Computed values

pyrite-type PbO2 [Pa-3], +1% biaxial strain in the (001) plane by GGA-PBEsol → calculated electronic band gap 0.0 eV; vs experiment: unstrained PbO2 (β, P42/mnm): optical gap = 1.7 eV
MoRu8 [I4/mmm] by AM05 → average DOS within approximately ±0.2 eV of the Fermi level 1.105 states/eV per atom
stannite-type Ag2ZnGeSe4 by r²SCAN → calculated electronic band gap 0.2 eV
SrCoNi4 [P-6m2] by PBEsol+DMFT → largest lasting magnetic moment of any d shell in the paramagnetic regime 1.479 Bohr magnetons, largest equal-time local magnetic moment of any d shell 1.766 Bohr magnetons, QP mass enhancement 3.360
cassiterite (stannic oxide), uniaxially strained by -0.8% along [110] by GGA-PBEsol → strain energy E_s 0.885 meV atom⁻¹, σ (uniaxial, tension positive) -2.729 GPa
Ca2LaNaSe4 [Cmmm], on the lattice of Ca2LaAgSe4 by HSE → calculated E_g (direct) 2.820 eV, reciprocal of the direction-averaged inverse hole effective mass 0.615 m_0
InAt [#225] by HLE17 → reciprocal of the direction-averaged inverse hole effective mass 0.316 m_0
Ga3PAsSb [#156] by GGA-PBEsol → Hill-averaged shear modulus G_H 37.17 GPa, modulus of elasticity (Hill average) 93.69 GPa, elastic constant C11 117.9 GPa, elastic constant C12 43.26 GPa, elastic constant C13 32.25 GPa, elastic constant C33 135.4 GPa
TaCo2Al [#225], (110) biaxial strain, ε_∥ = +2%, ε_⊥ = 0 by EAM (force field) → strain energy E_s 9.254 meV atom⁻¹, half-trace of the in-plane stress tensor (compression negative) 5.036 GPa
Ba5BiPO2 [Cm] by GGA-PBEsol → mean atomic volume 32 A^3/atom
Al5Sb3Se3 [Pmm2] by RS-DDH → calculated E_g (direct) 1.476 eV
ScV2Si4 [#139], at 8 GPa by PBEsol+DMFT → calculated electronic band gap 0.0 eV
BaPbCl4 [#123] by GGA-PBEsol → bulk modulus 38 GPa
RbKCdO2 [I4mm], +3% biaxial strain in the (001) plane, other dimensions held by revTPSS → strain energy E_s 5.173 meV atom⁻¹, half-trace of the in-plane stress tensor (compression negative) 1.226 GPa
ZnSe [Fm-3m] by HSE06+D3(BJ) (remark: doubtful: it includes the strain energy of another functional's geometry) → ΔE relative to R-3m 81.69 meV atom⁻¹
PoSbBr [#156] by r²SCAN+D3(BJ) → bulk modulus 28 GPa